formula  space group  case  method  remark  in-plane migration volume ΔVm (basal plane) [Å^3]  in-plane attempt frequency ν* (Vineyard), basal plane [THz]  unstable-mode frequency (magnitude) at the saddle point for a jump in the ab plane [THz]
tetragonal tungsten silicide (WSi2)  I4/mmm  native silicon interstitial  r2SCAN  not checked against measurements  1.1  2.4  2.9